DFT results

Compound, Symmetry, Functional, K_0 [GPa]
lanthanum copper antimonide La3Cu3Sb4, I-43d, r²SCAN, 74
Ca4BiSbO, I4mm, r2SCAN+rVV10, 50
La2MoN4, P21/c, r²SCAN, 122
Y2Rh5Ga2Sb, P4/mbm, r²SCAN, 155